{"compound": "Fe3CoRh4As8", "space_group": "Cm", "method": "hybrid DFT (HSE06)", "theoretical E_gap [eV]": 0.00}
{"compound": "V2MnOs", "space_group": "P4/mmm", "method": "WC", "theoretical E_gap [eV]": 0.00}
{"compound": "(010) beta-B2O3 surface", "space_group": "Cmc21", "system": "6.9 Å film", "method": "hybrid DFT (HSE06)", "theoretical E_gap [eV]": 8.41, "observed": "bulk B2O3 (phase not stated): band gap 9.0 eV"}
{"compound": "CoTe", "space_group": "P4/nmm", "method": "hybrid DFT (HSE06)", "theoretical E_gap [eV]": 0.00}